Computed values

Crystal	Symmetry	Case	Functional	Result
Sn2CdZnP2As2	C2, no. 5	+2% uniaxial strain along [001]	DFT-r2SCAN	cell length a 8.352 Å; lattice parameter b 11.65 Å; c lattice constant 5.978 Å; density ρ 5.100 g/cc; average distance from each atom to its closest neighbor 2.482 Å; minimum distance from Sn to its nearest neighbors 2.540 Å
Ag3Au2	C2/m, no. 12	-	DFT-r2SCAN	cell length a 9.122 Å; lattice parameter b 4.126 Å; c lattice constant 6.433 Å; density ρ 13.72 g/cc; average distance from each atom to its closest neighbor 2.890 Å; β (conventional cell) 134.2 °
AlB2N3	I-4m2, no. 119	at 6 GPa	DFT-r2SCAN	cell length a 2.695 Å; c lattice constant 11.83 Å; density ρ 3.505 g/cc; average distance from each atom to its closest neighbor 1.638 Å; minimum distance from N to its nearest neighbors 1.602 Å; distance from nitrogen to the furthest atom in its first coordination sphere 1.610 Å
SnAl2ZnO6	P-3m1, no. 164	+0.8% biaxial strain in the (0001) plane	r2SCAN+D3(BJ)	cell length a 3.113 Å; c lattice constant 13.26 Å; density ρ 4.984 g/cc; average distance from each atom to its closest neighbor 1.885 Å; minimum distance from Zn to its nearest neighbors 2.112 Å; distance from zinc to the furthest atom in its first coordination sphere 2.112 Å